Calculated properties

Compound  Symmetry  Case  Method  Remark  Initial-state Mg 2p binding-energy shift from the perfect crystal (mean over 2 atoms 2.1 Å from the defect's centre) [eV]  Initial-state Mg 2p binding-energy shift from the perfect crystal (mean over 2 atoms 2.5 Å from the defect's centre) [eV]  Initial-state Mg 2p binding-energy shift from the perfect crystal (one atom 3.0 Å from the defect's centre) [eV]  Initial-state Mg 2p binding-energy shift from the perfect crystal (one atom 3.1 Å from the defect's centre) [eV]  Initial-state Mg 2p binding-energy shift from the perfect crystal (mean over 2 atoms 4.3 Å from the defect's centre) [eV]
MgO (magnesium oxide)  Fm-3m  (V_O + B_Mg) complex, charge state +1  DFT (r2SCAN)  such values missed their lab check, which had only other elements; the frozen core may make Mg's shifts 10 to 20% too large  0.71  0.48  0.67  0.73  0.70